Simulation summary

* Na3HF2 [C2/m, No. 12]: PBE (remark: doubtful) reciprocal of the direction-averaged inverse hole effective mass 3.152 m_e
* tritellurium dichloride [P21/c, No. 14]: PBE+D3(BJ) (remark: doubtful) reciprocal of the direction-averaged inverse hole effective mass 1.786 m_e